Calculated properties

Compound  Case  Functional  Remark  Electron optical effective mass [m0]  Unscreened plasma energy ħω_p [eV]
MgZnO2 (Pmc21) with Ce on 12.5% of the Mg sites (2.6×10²¹ cm⁻³)  ordered alloy, periodic array of neutral dopants, at the undoped r2SCAN lattice, no spin-orbit coupling  r²SCAN  the same calculation in HSE06 missed its lab check; the mass is rough, as the band is strongly mixed  0.710  2.27
titanium-doped P6₃mc ZnO with 1.39% substitution on the zinc sublattice (5.9×10²⁰ dopant atoms/cm³)  periodic charge-neutral doping, pristine r2SCAN lattice constants, SOC not included  r²SCAN  the same calculation in HSE06 missed its lab check  0.480  1.84
Cl_S-doped HfS2 (P-3m1) at 5.56% site fraction, 1.7×10²¹ Cl/cm³  ordered uncharged dopants in a bulk layered crystal, r2SCAN+rVV10-optimized lattice of the undoped material, spin-orbit effects ignored  LAK on r2SCAN+rVV10 geometries  the same calculation in HSE06 missed its lab check  0.809  1.68